Calculated properties

CuIn₂ (space group Fm-3m) | DFT-HSE06 | N(E) within ~0.2 eV of EF: 0.289 states/eV per atom | avg. Fermi velocity vF: 15.46 10⁵ m/s
Ca₃SnS₄ (space group P4/mmm) | DFT-HSE06 | theoretical direct gap Eg,dir: 0.760 eV
CrC₄ (space group Pnnm), on the lattice of CrB4 | PBEsol+DMFT | theoretical VBM–CBM gap: 0.00 eV
In₃GaP₃As (space group Cm), +2.4% biaxial strain in the (001) plane, other dimensions held | DSH | theoretical direct gap Eg,dir: 0.875 eV